H_i near the SiO2/Si(001) interface in model 2, 7.0 Å into the Si from interface 2, bonded to 2 Si at charge +1, bonded to 1 Si at charge -1 by TASK (remark: one site in one model; its depth differs with its charge; the same calculation in HSE06 missed its lab check) -> energy of the +1/-1 charge transition level above the valence-band maximum of silicon 0.62 eV